First-principles data

Crystal, Space group, Case, Theory, Remark, Result
SrAl2Ge2, I4/mmm, (103) surface, r2SCAN, -, surface energy σ 0.53 J/m2
Al2WO6, P-31m, (0001) surface, r2SCAN, -, valence band maximum below the vacuum level 9.25 eV
TiO(SO4)·H2O, P212121, -, HSE06, -, theoretical electronic band gap 4.20 eV
platinum digermanide (PtGe2), Fm-3m, -, r2SCAN, -, "ωp,min over all directions 6.27 eV; ħω_p (largest principal component) 6.27 eV; plasma frequency ωp along a 6.27 eV; unscreened plasma frequency along b 6.27 eV; c-axis plasma frequency 6.27 eV; root-mean-square band velocity at EF 8.62 10⁵ m/s"
barium monosilicide (BaSi), P212121, -, r²SCANh, -, theoretical electronic band gap 0.51 eV
O24 Pt1 Ti11, Pmm2, -, r²SCAN+U, -, magnetization M 0.00 μB/atom
Al5 Mo7 N14, Cm, -, r2SCAN, -, theoretical density 6.58 g/cm³; decomposition energy (negative if stable) 58 meV per atom; E_coh 5.72 eV atom⁻¹; DOS(EF) 0.07 per eV per atom
Ca2 Ge4 Nb3, P41212, -, r2SCAN, -, theoretical density 6.23 g/cm³; E_coh 4.90 eV atom⁻¹; DOS(EF) 0.428 per eV per atom
Li3Ti3V5Co8Si8, R3m, "(0001) surface, no spin", r2SCAN, -, surface energy σ 2.05 J/m2
Cu1 I8 In1 Mo3, P-1, -, HSE06, -, theoretical electronic band gap 2.00 eV
In1 Lu1 Se2, P63/mmc, -, r²SCAN+rVV10, -, theoretical density 6.93 g/cm³; E_coh 4.60 eV atom⁻¹
C2 Ga1 Ta3, P63/mmc, (0001)-oriented surface, r2SCAN, "on the Ta side of (0001), with the saddle 0.46 eV below the gas", r2SCAN activation energy for H2O dissociation from the gas phase 0.00 eV
I4 K1 Tl1, I4mm, -, r²SCAN+rVV10, -, formation energy from the elements -0.79 eV atom⁻¹
Hf32 N32 O15, P1, "neutral v_N, in the nitrogen-rich limit", r2SCAN, -, E_form 4.14 eV
Al1 N3 Y4, P63/mmc, (21-30)-oriented surface, r²SCAN+rVV10, -, surface energy σ 1.61 J/m2
MgZrN2, I41/amd, neutral N vacancy, PBEsol, -, change in net magnetic moment per vacancy 0.00 μB
cadmium pyrotantalate (Cd2Ta2O7), Fd-3m, -, "the study of doping limits (r²SCAN, against HSE06's band edges)", -, VBM-referenced Fermi energy at the hole-doping limit 1.60 eV; n-type doping limit (E_CBM − EF) -0.13 eV
Bi1 Pt2 Sm3 Y2, I-42m, -, r2SCAN, -, theoretical density 9.43 g/cm³; decomposition energy (negative if stable) 22 meV per atom; DOS(EF) 0.69 per eV per atom
Ca3 O7 Sn2, Pnma, -, r2SCAN, -, theoretical density 4.96 g/cm³; decomposition energy (negative if stable) 28 meV per atom; E_coh 5.33 eV atom⁻¹
Ba1 Bi2 Ca5 O6 Si1 Sr1, Amm2, -, r2SCAN, -, bulk modulus K 53 GPa
Ba1 N1 Nd1 O1, P4/nmm, -, r2SCAN, -, modulus of rigidity (G) 24 GPa; Young's modulus (Y) 65 GPa
TCP (Ca3(PO4)2), P-1, -, r2SCAN, -, EST (hole) 1.19 eV; energy of the self-trapped hole level above the valence band maximum 2.94 eV; O-site self-trapped hole (STH) level above the valence band edge 2.94 eV
Cd2Sn2TeI6, P-3m1, interstitial H, "the study of a defect (r²SCAN+rVV10, against HSE06's band edges)", -, ΔEf of the defect at midgap under optimal growth conditions for its formation 1.42 eV
K4 Pd1 S4 Zn1, Pccm, -, r2SCAN, -, formation energy from the elements -1.07 eV atom⁻¹